We ran DFT (PBE) on CSi2 [C2/m, monoclinic] and found that its average C-site bond length (4 nearest neighbors) is 1.856 Å.
When CGe4 [C2/m, monoclinic] is calculated with DFT (PBEsol), the average C-site bond length (4 nearest neighbors) is 2.068 Å.
When CSi3 [P21/m, monoclinic] is calculated with DFT (PBEsol), the average C-site bond length (4 nearest neighbors) is 1.948 Å.